{"formula": "β-gallia", "sg": "#12", "case": "Au_Ga, on the Ga site with 6 O neighbours at a mean 2.00 Å, net spin 0 μB at charge 0 and 1 μB at charge -1", "xc": "DFT-r2SCAN", "mass-weighted displacement ΔQ between the charge states (0/-1) [amu^½ Å]": 2.48, "largest displacement of an atom between the charge states (0/-1) [Å]": 0.22}
{"formula": "zinc-blende gallium(III) arsenide", "sg": "#216", "case": "nearest-neighbor Si_As–V_Ga pair, net spin 1 μB at charge -1 and 0 μB at charge -2", "xc": "DD-r²SCAN", "remark": "one charge is never the lowest (negative U)", "mass-weighted displacement ΔQ between the charge states (-1/-2) [amu^½ Å]": 2.19, "largest displacement of an atom between the charge states (-1/-2) [Å]": 0.09}
{"formula": "oxygen vacancy near the HfO₂/GaN(0001) interface", "case": "3.0 Å into the amorphous HfO2 from interface 1, the Ga face, (0001), of GaN against HfO2, at a site bonded to 3 Hf", "xc": "DFT-HSE06", "remark": "one site in one model; one charge is only metastable; the glass itself may hold the carrier; the defect moves or rebonds away from this site; a lower structure may be missing; this method missed its lab check; includes rebonding", "mass-weighted displacement ΔQ between the charge states (+2/0) [amu^½ Å]": 15.5}
{"formula": "B4 zinc(II) oxide", "case": "nearest-neighbor S_O–V_O pair, net spin 1 μB at charge +1 and 0 μB at charge 0", "xc": "DFT-HSE06", "remark": "one charge is never the lowest (negative U)", "mass-weighted displacement ΔQ between the charge states (+1/0) [amu^½ Å]": 5.17, "largest displacement of an atom between the charge states (+1/0) [Å]": 0.35}